Computed values

BaSrBe$_4$N$_4$ [No. 140], (001) facet / the study of adsorption in HSE06+D4 (starting from r2SCAN+rVV10's structures) / adsorption energy of H2O by HSE06+D4: -0.89 eV